Zn2TeS in P-4m2, tetragonal
functional: G0W0@r2SCAN
theoretical G0W0 band gap: 2.28 eV
expt.: ZnS0.5Te0.5 (alloy): band gap = 2.36 eV

SnZn15O16 in Cm, monoclinic, spin polarisation off
functional: B3LYP
density: 5.56 g/cm³

SnInCuS4 in P4322, tetragonal
functional: r2SCAN+rVV10
compression modulus: 83 GPa

CuCo3Sc4 in P4/mmm, tetragonal
functional: r²SCAN
density: 5.47 g/cm³
energy relative to competing phases: -1 meV per atom
crystal binding energy relative to isolated atoms: 4.57 eV/atom
electronic density of states at the Fermi level N(E_F): 0.46 per eV per atom

AlPd3La3(113) surface in Cmcm, orthorhombic
functional: r²SCAN
surface energy γ: 0.98 J/m²

LaSm3Fe4O12 in Pm, (12-1) surface
functional: r2SCAN+U
surface energy γ: 1.27 J/m²

Al11AgMg17 in Cm, monoclinic
functional: r²SCAN
compression modulus: 55 GPa

Mg16Hf7NbO32 in C2/m, (10-1) surface
functional: r²SCAN
surface energy γ: 1.05 J/m²

Cu2MoBr6 in C2/m
functional: HSE
theoretical E_gap: 0.00 eV

HfK2Se3 in Cmc21, orthorhombic
functional: r2SCAN+rVV10
E_form: -1.55 eV/atom

PmS2 in P21/c, monoclinic
functional: r²SCAN
density: 5.34 g/cm³
energy relative to competing phases: -31 meV per atom

Zr2ZnIn3 in Cmmm, (131) surface
functional: r²SCAN
remark: on (131), with the saddle 0.11 eV below the gas
r2SCAN NH3(g) dissociative chemisorption barrier: 0.00 eV

CrIn3O6 in R-3, rhombohedral
functional: r2SCAN+U
E_form: -2.04 eV/atom

NiTaSi(001) surface in Pnma, orthorhombic
functional: the study of adsorption in HSE06 (starting from r2SCAN's structures)
HSE06 adsorption energy of H: -1.142 eV

Zr4BN3 in Pm-3m, cubic
functional: GGA-PBEsol
G-modulus: 159 GPa
elastic modulus: 390 GPa

SnMgCu2Te4 in I-42m, tetragonal, Li_i defect
functional: the study of a defect (r2SCAN+rVV10, against HSE06's band edges)
formation energy of the defect with the Fermi level at mid-gap, under growth conditions that favour it: 0.69 eV
ΔE_f of the interstitial (E_F at mid-gap, μ of the pure element): -0.97 eV

NiYSi in Pnma, orthorhombic
functional: r²SCAN
E_form: -0.83 eV/atom

GaHf3N in Cmcm, orthorhombic
functional: r²SCAN
E_form: -1.13 eV/atom

IrLaO4 in P21/c, monoclinic
functional: r²SCAN
theoretical direct gap E_g^dir: 0.48 eV

Zn7Ni5Zr in Imm2, orthorhombic
functional: r²SCAN
theoretical E_gap: 0.00 eV

MgTiN2 in R-3m, (10-14) surface, sites: 1
functional: the study of adsorption in the RPA (on RPBE's orbitals and r2SCAN+rVV10's structures)
adsorption energy of H2O in the random phase approximation: -0.60 eV

CuAsTe in Pnma, (100) surface
functional: GGA-PBEsol
work function Φ: 4.38 eV

NbGeAs in P4/nmm, (001) surface
functional: r²SCAN
work function Φ: 5.21 eV

TiZr4Sr23O32 in Cmmm, orthorhombic
functional: r²SCAN
atomic volume: 17.1 Å³/atom

MoTe(12-30) surface in P63/m, hexagonal
functional: r2SCAN+rVV10
work function Φ: 5.12 eV

AlZn2CuSe4(102) surface in I-42m, tetragonal
functional: RPBE
DFT-RPBE adsorption energy E_ads of H: 0.44 eV

Cu2LiSbS4(213) surface in I-42m, tetragonal
functional: r²SCAN
remark: may be polar
surface energy γ: 0.43 J/m²

Pd4Cu3Si in I4/mmm
functional: r2SCAN, harmonic
lowest optical phonon frequency ω_opt(Γ) in r2SCAN (< 0 if imaginary): 87 cm⁻¹
r2SCAN maximum zone-center phonon frequency without the nonanalytic correction: 250 cm⁻¹
DFT (r2SCAN) frequency of the lowest-lying period-doubling lattice mode (imaginary taken as negative): 47 cm⁻¹
largest-magnitude imaginary frequency in the r2SCAN phonon spectrum (shown as negative, 0 if none): 0 cm⁻¹
highest r2SCAN phonon frequency: 271 cm⁻¹
r2SCAN phonon frequency averaged over all modes: 163 cm⁻¹

monoclinic Ga2S3 in Cc, (10-1) surface
functional: r²SCAN
surface energy γ: 0.50 J/m²

SrGeSe2 in Pmc21, orthorhombic
functional: the study of doping limits (r2SCAN, against HSE06's band edges)
n-type dopability limit below the conduction-band minimum (CBM): -0.07 eV
Fermi-level limit for hole doping, measured upward from the top of the valence band: -0.03 eV
min(n-type doping limit below CBM, p-type doping limit above VBM): -0.07 eV

C6Te2F12(11-1) surface in P21/c, monoclinic
functional: r2SCAN+rVV10
surface energy γ: 0.12 J/m²

Nb2Sr3O7 in I4/mmm, tetragonal
functional: r²SCAN
A({001})/A_total from the Wulff construction: 27.5 %